According to r2SCAN, with independent particles, LaRu2IrB2 (Cmmm) has an imaginary part of the film's refractive index at 365 nm of 2.83 and a real part of the film's complex refractive index at 365 nm of 3.23. At the r2SCAN, with independent particles level, YMgGe (P-62m) shows an imaginary part of the film's refractive index at 365 nm of 2.97 and a real part of the film's complex refractive index at 365 nm of 2.66. At the r2SCAN with the gap of HSE06, with independent particles level, monoclinic LiCaTiTaO₆ (P2₁) shows an imaginary part of the film's refractive index at 365 nm of 0.00 and a real part of the film's complex refractive index at 365 nm of 2.28. According to r2SCAN, with independent particles, tetragonal Nb₈V₂Tc₄O₇ (P4/mmm) has an imaginary part of the film's refractive index at 365 nm of 3.08 and a real part of the film's complex refractive index at 365 nm of 2.98. According to r2SCAN, with independent particles, tetragonal RuGaAl (I4mm) has an imaginary part of the film's refractive index at 365 nm of 2.51 and a real part of the film's complex refractive index at 365 nm of 3.77. At the r2SCAN, with independent particles level, hexagonal MoRe₄N₃ (P6̄m2) shows an imaginary part of the film's refractive index at 365 nm of 2.52 and a real part of the film's complex refractive index at 365 nm of 3.92. At the r2SCAN+rVV10 with the gap of HSE06, with independent particles level, 2H-MoS₂ shows an imaginary part of the film's refractive index at 365 nm of 2.31 and a real part of the film's complex refractive index at 365 nm of 3.91. At the r2SCAN with the gap of HSE06, with independent particles level, monoclinic Ti₃TaFe₂NiIrAs₄ (Cm) shows an imaginary part of the film's refractive index at 365 nm of 2.77 and a real part of the film's complex refractive index at 365 nm of 3.94. According to r2SCAN+D4, with independent particles, orthorhombic VGaSi (Cmcm) has an imaginary part of the film's refractive index at 365 nm of 2.41 and a real part of the film's complex refractive index at 365 nm of 3.66. At the r2SCAN, with independent particles level, hexagonal Sr₂AuSi₃ (P6/mmm) shows an imaginary part of the film's refractive index at 365 nm of 2.26 and a real part of the film's complex refractive index at 365 nm of 2.91. According to r2SCAN+rVV10 with the gap of HSE06, with independent particles, Pb3Se2S (P-3m1) has an imaginary part of the film's refractive index at 365 nm of 4.32 and a real part of the film's complex refractive index at 365 nm of 3.70. According to r2SCAN with the gap of HSE06, with independent particles, half-Heusler ZrCoAs has an imaginary part of the film's refractive index at 365 nm of 2.66 and a real part of the film's complex refractive index at 365 nm of 4.68. At the r2SCAN, with independent particles level, orthorhombic YGeSi (Cmcm) shows an imaginary part of the film's refractive index at 365 nm of 2.36 and a real part of the film's complex refractive index at 365 nm of 2.54. According to r2SCAN, with independent particles, trigonal NaLaAl₃Si₅ (P3m1) has an imaginary part of the film's refractive index at 365 nm of 2.57 and a real part of the film's complex refractive index at 365 nm of 3.49. At the r2SCAN+rVV10 with the gap of HSE06, with independent particles level, orthorhombic Si₂SbAs₃ (Pbam) shows an imaginary part of the film's refractive index at 365 nm of 1.83 and a real part of the film's complex refractive index at 365 nm of 4.36. According to r2SCAN, with independent particles, rhombohedral InGa₃Bi₃As (R3m) has an imaginary part of the film's refractive index at 365 nm of 2.63 and a real part of the film's complex refractive index at 365 nm of 3.77. At the r2SCAN, with independent particles level, cubic Zr₆In₂N (Fm3̄m) shows an imaginary part of the film's refractive index at 365 nm of 2.58 and a real part of the film's complex refractive index at 365 nm of 2.02. According to r2SCAN, with independent particles, monoclinic TaGeAs (C2/m) has an imaginary part of the film's refractive index at 365 nm of 2.33 and a real part of the film's complex refractive index at 365 nm of 3.51. At the r2SCAN, with independent particles level, hexagonal TaNb₃N₄ (P6̄m2) shows an imaginary part of the film's refractive index at 365 nm of 2.14 and a real part of the film's complex refractive index at 365 nm of 3.88. At the r2SCAN+U, with independent particles level, tetragonal LiNi₂O₄ (I4₁/amd) shows an imaginary part of the film's refractive index at 365 nm of 1.48 and a real part of the film's complex refractive index at 365 nm of 2.62. At the r2SCAN with the gap of HSE06, with independent particles level, tetragonal Zr₂TiIr₃Bi₃ (I4̄m2) shows an imaginary part of the film's refractive index at 365 nm of 2.95 and a real part of the film's complex refractive index at 365 nm of 3.82. At the r2SCAN, with independent particles level, W3ReC4 (P-6m2) shows an imaginary part of the film's refractive index at 365 nm of 2.23 and a real part of the film's complex refractive index at 365 nm of 3.92. At the r2SCAN, with independent particles level, orthorhombic VB₄ (Pnnm) shows an imaginary part of the film's refractive index at 365 nm of 2.42 and a real part of the film's complex refractive index at 365 nm of 2.42. According to r2SCAN with the gap of HSE06, with independent particles, rhombohedral ScTiCoNiAs₂ (R3m) has an imaginary part of the film's refractive index at 365 nm of 2.95 and a real part of the film's complex refractive index at 365 nm of 3.92.